{"compound": "gas-phase dissociative ionization e⁻ + SnMe2Br → SnMe2⁺ + Br + 2 e⁻", "method": "B2GP-PLYP-D3(BJ)//ωB97X-D3(BJ)", "remark": "not checked against measurements", "thermochemical onset at 0 K [eV]": 10.10}
{"compound": "polar orthorhombic (Pca21) ZrO2 with Y on 6.25% of the cation sites and compensating vacancies on 1.56% of the O sites", "system": "clamped to the polar phase's (111) plane at -1% biaxial strain, in its own lowest orientation, one quasi-random Zr30Y2O63 cell", "method": "LDA", "remark": "not checked against measurements", "pseudocubic lattice parameter, shortest axis [Å]": 5.022, "intermediate pseudocubic lattice constant [Å]": 5.046, "longest pseudocubic lattice parameter [Å]": 5.194}
{"compound": "wurtzite Al0.67Sc0.33N co-doped with Ca (2.08% of cation sites) and Hf (2.08% of cation sites)", "system": "σ = 0, single SQS configuration, Al30Sc16HfCaN48", "method": "HSE06", "longitudinal sound velocity v33^D [km/s]": 8.44}
{"compound": "heavily zinc-doped GaN (P63mc, 6.25% of the gallium replaced, 2.7×10²¹ dopant atoms/cm³)", "system": "neutral dopants on a regular lattice, r2SCAN cell of the dopant-free crystal, SOC off", "method": "TASK on r²SCAN geometries", "remark": "not checked against measurements", "magnetic moment per dopant atom [μ_B]": 0.46, "magnetic moment of the zinc atom [μ_B]": 0.04, "spin moment on the atoms adjacent to Zn [μ_B]": 0.29}
{"compound": "Au atom adsorbed on Al-terminated AuAl(001) (P21/m phase)", "system": "ideal bulk cut, most stable termination, unit cell with β = 92°", "method": "PBEsol + transition-state theory with r²SCAN vibrations", "remark": "the same calculation in r2SCAN missed its lab check on pure metals' adatoms; its lowest form is Al vacancy plus Al adatom plus Au adatom; a lower path may exist; this ideal face wouldn't be stable in equilibrium", "log₁₀(D∥ / cm² s⁻¹) of the defect at 300 °C, parallel to [010]": -7.3, "log10 of the surface-layer thickness–diffusivity product for mass transport (δD, cm^3 s^-1), 100 °C, along [010], at exact stoichiometry": -21.4, "log10 of the surface-layer thickness–diffusivity product for mass transport (δD, cm^3 s^-1), 300 °C, along [010], at exact stoichiometry": -17.5, "log10 of the surface-layer thickness–diffusivity product for mass transport (δD, cm^3 s^-1), 400 °C, along [010], at exact stoichiometry": -16.4}
{"compound": "bare NiAl(110)", "system": "C atom (bonded to O and 2 C, and to Ni of the surface; one of 2 alike) of intact adsorbed hexafluoroacetylacetone (enol), coverage 1.08 per nm²", "method": "r²SCAN ΔSCF on r²SCAN+rVV10 geometries", "remark": "not checked against measurements", "core-level C 1s binding-energy shift (relative to C bonded to O and 2 C in gaseous Hhfac, 1.31, 1.36 and 1.52 Å from its heavy neighbours, after adding the adsorbate-free surface's work function) [eV]": -3.64, "initial-state part of the C 1s shift (relative to C bonded to O and 2 C in gaseous Hhfac, 1.31, 1.36 and 1.52 Å from its heavy neighbours, after adding the adsorbate-free surface's work function) [eV]": -0.77, "final-state (screening) part of the C 1s shift (relative to C bonded to O and 2 C in gaseous Hhfac, 1.31, 1.36 and 1.52 Å from its heavy neighbours, after adding the adsorbate-free surface's work function) [eV]": -2.87}
{"compound": "F_i in a-In-Zn-O (In:Zn = 1:1)", "system": "electron chemical potential at the CBM, ½F2 as the reservoir", "method": "DD-PBE0", "remark": "a learned potential made the glass; not checked against measurements", "formation energy standard deviation among defect sites, charge -1 [eV]": 0.29}
{"compound": "4H-SiC", "system": "F dopant on a C site, 4H polytype, off-center F on the hexagonal C site, charge state -1, free-carrier scattering neglected, defect concentration 1×10²⁰ cm⁻³, directionally averaged", "method": "r²SCAN + T-matrix and Boltzmann transport", "remark": "this method missed its lab check on dopants that give free carriers; the defect's scattering is probably a little low", "lattice thermal conductivity κL at 200 K [W/m·K]": 278, "lattice thermal conductivity κL at 400 K [W/m·K]": 121, "lattice thermal conductivity κL at 600 K [W/m·K]": 83.6}
{"compound": "free-standing (-111) slab of monoclinic (P21/c) HfO2 with 8 cation layers", "system": "lateral cell dimensions optimized, as-cut areas used, no adsorbates", "method": "r²SCAN+rVV10", "remark": "not checked against measurements; the k-mesh can miss a band edge", "ionisation potential averaged over the two faces [eV]": 6.88, "mean electron affinity of the two faces [eV]": 2.75, "calculated E_gap (counting any surface states) [eV]": 4.13}
{"compound": "fifth transition state in the aqueous cleavage of the Si-N bond of Si(NH2)3-N(SiH3)2 (a cluster model of silicon nitride) by HF with HCl", "system": "3 further explicit waters, etchant at 1 mol/L, its parts already together, associative path; at this point: 2 H transfers", "method": "ωB97M-V/SMD//B3LYP-D4", "Wiberg bond index of the Si–N bond to the leaving group": 0.44, "q_IAO(central Si) [e]": 1.76, "leaving-nitrogen IAO charge [e]": -1.10}
{"compound": "Si-terminated PtSi(011) surface with one Si atom at 3.1 Å depth replaced by F", "system": "axes chosen so that b < a < c", "method": "r²SCAN+rVV10 on rescaled rev-vdW-DF2 geometries", "remark": "the same calculation in rev-vdW-DF2 missed its lab check on pure metals", "F-for-Si substitutional energy with μ(F) = E(HF, gas) − ½E(H2, gas) and μ(Si) = E(solid Si) per atom [eV]": 2.21, "segregation energy relative to the equivalent site 5.1 Å below the surface (negative if this site is favored) [eV]": -0.04}
{"compound": "Ti2N (titanium nitride)", "space_group": "P42/mnm", "system": "C at an interstitial site, most stable site, C taken from diamond", "method": "r²SCAN+rVV10 on rescaled r²SCAN geometries", "remark": "not checked against measurements; the lowest interstitial has a host atom off its site, which may take a high barrier to reach; in the undisturbed crystal it would dissolve less, bind to vacancies much more strongly and perhaps move faster", "energy of solution ΔE_sol (ZPE not included) [eV]": -0.59}
{"compound": "α-Si3N4", "space_group": "P31c", "system": "vanadium (V, which isn't a vacancy) on Si's site, on the 6c site with 4 N neighbours at a mean 1.74 Å, in the growth that favours it most, with chemical potentials relative to the elements of -1.68 eV for V and -1.6 eV for Si", "method": "r²SCAN with HSE06 band edges", "remark": "an unsure finite-size correction; not checked against measurements", "formation energy in the -3 charge state with the Fermi level at the valence band maximum [eV]": 16.74, "formation energy in the -4 charge state with the Fermi level at the valence band maximum [eV]": 22.93, "formation energy in the -5 charge state with the Fermi level at the valence band maximum [eV]": 29.45}
{"compound": "the 180° domain wall on (21-30) in wurtzite AlP", "system": "an IDB* with a kink every 2½ cells, whose step moves those kinks, at +3% biaxial strain across the polar axis", "method": "HSE06 on r²SCAN+rVV10 geometries", "remark": "not checked against measurements", "γDW [mJ/m²]": 183.3, "domain-wall migration barrier per unit area [mJ/m²]": 142.1}
{"compound": "the transition state of the gas-phase ligand exchange SiCl4 + Al(C2H5)3 → SiCl3CH2CH3 + Al(C2H5)2Cl", "system": "singlet path", "method": "ωB97X-D3(BJ)", "length of the forming Al–Cl bond [Å]": 2.35, "Mayer bond order between the bond-forming Al and Cl atoms": 0.48}
{"compound": "GaN (gallium nitride)", "system": "Fe dopant on a Ga site, charge state 0, 5 unpaired spins, defect concentration 1e20 cm⁻³, isotropic average", "method": "PBEsol (partly with r²SCAN force constants) + T-matrix and Boltzmann transport", "remark": "the same calculation in r2SCAN missed its lab check; leaves out scattering by the defect's spin or reorientation", "lattice thermal conductivity κL at 200 K [W/m·K]": 321, "lattice thermal conductivity κL at 400 K [W/m·K]": 145, "lattice thermal conductivity κL at 600 K [W/m·K]": 91.8}
{"compound": "splitting of adsorbed O2 into 2 oxygen adatoms on the (111) surface of iridium precovered with 1.9 ethylcyclopentadienyl ligands per square nanometer", "system": "1.61 nm² surface supercell", "method": "r²SCAN+rVV10//rev-vdW-DF2", "remark": "the same calculation in rev-vdW-DF2 missed its lab check on clean surfaces' barriers; any barrier to entering the layer is left out", "apparent activation barrier, referenced to the gas-phase reactant [eV]": -1.45}
{"compound": "amorphous In-Ga-Zn oxide (In:Ga:Zn = 5:1:3)", "system": "Ga atom (bonded to 4 O; 2.44 Å from the defect) at interstitial H (charge +1; as a hydroxyl; nearest metals Ga at 2.4 Å, Zn at 2.5 Å, Zn at 2.6 Å, Zn at 3.1 Å and Ga at 3.2 Å)", "method": "LAK on r²SCAN geometries", "remark": "such values missed their lab check; a learned potential made the glass; includes a lasting rearrangement of the glass", "⁷¹Ga QCC (C_Q) [MHz]": 12.6}
{"compound": "gaseous ZrF2(NMe2)2⁺", "system": "doublet, cation of: bis(dimethylamido)difluorozirconium", "method": "ωB97X-D3(BJ)", "central atom–ligand distance d(Zr–F) [Å]": 1.898, "length of the shortest bond between central Zr and ligand N [Å]": 1.974, "max. central atom-ligand distance d(Zr-N) [Å]": 2.200, "F–Zr–F valence angle [°]": 124, "smallest ∠(F–Zr–N) [°]": 103, "maximum F–Zr–N valence angle [°]": 112}
{"compound": "single gas-phase pair of neutral Al and Te atoms", "system": "lowest-energy state found, μ > 0 for Te(δ+) polarity", "method": "scalar-relativistic r²SCAN", "permanent dipole moment (PDM) at R = 0.2 Å [D]": 3.01, "permanent dipole moment (PDM) at R = 0.25 Å [D]": 0.85, "permanent dipole moment (PDM) at R = 0.3 Å [D]": -0.25, "permanent dipole moment (PDM) at R = 0.35 Å [D]": -0.92, "permanent dipole moment (PDM) at R = 0.4 Å [D]": -2.29, "permanent dipole moment (PDM) at R = 0.45 Å [D]": -1.49}
{"compound": "diamond cubic Si", "space_group": "Fd-3m", "system": "interstitial Sc, charge 0, spin 3/2, about Td symmetry, nucleus: Si with 4 Si at 2.34 to 2.35 Å, 4.54 Å from the atom with the most spin, mean of 12 alike", "method": "r²SCAN on HSE06 geometries", "remark": "the ground state is unsure; sensitive to the k-mesh", "Voronoi atomic spin population ρ [electrons]": 0.016}
{"compound": "bixbyite In2O3", "system": "complex of a W dopant on an In site and an O interstitial, charge state +3, at the In site coordinated by 6 O at 2.13–2.23 Å", "method": "r²SCAN", "remark": "such values missed their lab check, which had only other elements", "initial-state In 3d core-level shift ΔEB with respect to the perfect crystal for the atom at 3.1 Å from the defect centre [eV]": 1.27, "initial-state In 3d core-level shift ΔEB with respect to the perfect crystal for the atom at 3.2 Å from the defect centre [eV]": 0.92, "initial-state In 3d core-level shift ΔEB with respect to the perfect crystal for the atom at 3.4 Å from the defect centre [eV]": 1.09, "initial-state In 3d ΔBE referenced to the defect-free host (1 atom, distance to defect center 3.9 Å, algebraic minimum over 2 nonequivalent sites at that distance) [eV]": 1.10, "initial-state In 3d core-level binding energy shift relative to the pristine crystal for an atom 3.9 Å from the defect center (higher value of 2 inequivalent site types at that distance) [eV]": 1.30}
{"compound": "α-cristobalite SiO2(101) with 4.9 single silanols per nm²", "system": "reaction O-Zr(C5H5)(NMe2)2* + H → O-Zr(C5H5)(NMe2)* + HNMe2 (ligand's removal by a hydrogen atom; following O-H* + ZrCp(NMe2)3 → O-Zr(C5H5)(NMe2)2* + HNMe2; the grafted Zr is bonded to one O of the surface), 1.63 nm² cell", "method": "r²SCAN+rVV10", "remark": "the surface has already gained unpaired spins", "zero-point correction to Ea from the adsorbed state [eV]": -0.01, "ZPE correction to the adsorption energy of the unreacted adsorbed state [eV]": 0.15}
{"compound": "Zn grown pseudomorphically on Au(100)", "system": "3 atomic layers thick", "method": "r²SCAN+rVV10", "work function (WF) [eV]": 4.15, "d_min between first-ML atoms and substrate Au [Å]": 2.71, "Bader charge per atom in the first layer [e]": 0.33, "abs(ms) per atom in the topmost layer, Hirshfeld partitioning [μ_B]": 0.00}